Calculated properties

[r2SCAN] zinc-blende beryllium sulfide in F-43m, at T = 300 K: lattice thermal conductivity = 150 W/(m K), monoisotopic lattice thermal conductivity = 160 W/(m K), lattice thermal conductivity at a grain size of 100 nm = 57 W/(m K), lattice heat diffusivity = 72 mm²/s, volumetric heat capacity at constant volume = 2.08 MJ/(m³ K), heat-capacity-weighted anharmonic linewidth (% of frequency) = 0.31
[r2SCAN] Ag₄CdGe₂S₇ in Cc: Raman shift of the strongest line = 366 cm^-1, percent of the area under the Raman spectrum due to the strongest band = 17, Raman efficiency of the strongest peak = 2100 ×10⁻⁹ per cm per sr, total Raman scattering efficiency = 12000 ×10⁻⁹ per cm per sr, ⟨ε_∞⟩ = 6.63
[r2SCAN+rVV10 and HSE06] manganese bismuth selenide in C2/m: electronic contribution to the dielectric constant = 12.3, optical refractive index = 3.50, refractive index anisotropy (Δn) = 0.384, normal-incidence reflectance below the band gap = 0.309, electronic dipole polarizability = 34.8 Å³ per formula unit, highest polar LO phonon frequency = 228 cm^-1
[r2SCAN and r2SCAN+rVV10] gallium(III) sulfide in I4₁md (remark: signs depend on the cell's orientation): lattice-mediated part of the Pockels coefficient r33 = -0.35 pm/V, lattice-mediated part of the Pockels coefficient r51 = -0.64 pm/V, lattice-mediated part of the Pockels coefficient r13 = -0.15 pm/V